DFT results

According to transition-state theory on HSE06-D3(BJ)//r2SCAN+rVV10 (no better than guessing on published processes), the initial uptake of HfCl4 after the inhibitor butylphosphonic acid (100 Pa; a layer with a one-molecule gap in each cell wherever it stays) on (100)-oriented Cu2O carrying 5.6 OH/nm² in bridge sites (simulating copper's native oxide) relative to an amorphous SiO2 substrate carrying 4.1 OH/nm² (P_prec = 10 Pa) (remark: r2SCAN+rVV10 missed its lab check on sticking probabilities; first steps on ideal surfaces, not a film's selectivity; one patch of a glass that a learned potential made; the slab has a lower form; this approach missed its lab check on selectivity; uptake on SiO2 may be too high; uptake on oxidised Cu is rough) has a log₁₀ of the uptake selectivity ratio, oxidized Cu over SiO2, at 150 °C of -12.5, a log₁₀ of the uptake selectivity ratio, oxidized Cu over SiO2, at 250 °C of -10.9 and a log₁₀ of the uptake selectivity ratio, oxidized Cu over SiO2, at 350 °C of -9.8.